Calculated properties

Crystal	Space group	Case	Method	Result
C2NbW	Pmm2	1/1 superlattice	PBEsol	mean atomic volume 10.8 Å3/atom
Nb2V2Pt	P2/m	1 + 1 superlattice	PET-MAD-S 1.6 (machine-learned potential)	enthalpy of formation -0.20 eV per atom
Hg4SSe4TeZn2	Cm	1/1 superlattice	r2SCAN	density 7.100 g/cm3; average nearest-neighbor distance 2.506 angstrom; cell parameter a 7.394 angstrom; cell length b 12.74 angstrom; c 6.993 angstrom; β angle of the conventional unit cell 90.56 °
Ni3RuTaTi	R3m	-	r2SCAN	density 10.66 g/cm3; average nearest-neighbor distance 2.497 angstrom; cell parameter a 4.698 angstrom; c 12.37 angstrom; mean Ni–neighbor distance (6 nearest neighbors) 2.389 angstrom